First-principles data

Q: What does r²SCAN+rVV10 give for YBiCoS5 (Pmn21, no. 31)?
A: The E_form is -0.9 eV/atom.

Q: What does r2SCAN give for SrGaS3 (P-1, no. 2)?
A: The E_form is -1.4 eV/atom.